Calculated properties

r²SCAN with HSE06 band edges predicts that the interface between crystalline YZrN2 and a-HfO2, with 2 O/nm² at the interface (remark: a learned potential made the glass; doubtful) has a p-type Schottky barrier of 4.268 eV.